| Crystal | System | Theory | Remark | Binding energy of H relative to an interstitial H 4.3 Å into the amorphous Si4O5N2, EF at the valence-band maximum of Si (positive = bound) [eV] | H binding energy, EF at the center of the Si band gap, reference interstitial H 4.3 Å into amorphous Si4O5N2, positive when bound [eV] | Binding energy of H relative to an interstitial H 4.3 Å into the amorphous Si4O5N2, EF at the conduction-band minimum of Si (positive = bound) [eV] |
|---|---|---|---|---|---|---|
| hydrogen–oxygen-vacancy complex in the vicinity of the Si(001)–Si4O5N2 interface | z = 1.5 Å into amorphous Si4O5N2, with z = 0 at interface 1 | DFT-HSE06 | one site in one model; the passivant doesn't stay bonded at the defect; not checked against measurements | 0.89 | 0.89 | 0.75 |